Formula & System & Theory & Remark & Single stable charge state over the full range of E$_F$ in the Si gap [e] \\
\hline
structural model 3 of the Si(001)/SiO$_2$ interface & Si dangling bond (backed by three Si, a centre of the Pb family) with added F near the interface, located in Si, interface 1 at a distance of 0.9 Å & r2SCAN meta-GGA & one site in one model; shallow levels aren't counted; a lower structure may be missing & 0.00 \\